DFT results

With DFT (PBE), we obtain for rhombohedral NbTaNa2O6 (R-3) (remark: doubtful) a m_e* of 0.47 m0. Calculations on Cs2ClBr (Fm-3m) with DFT (PBEsol) yield a m_e* of 0.32 m0.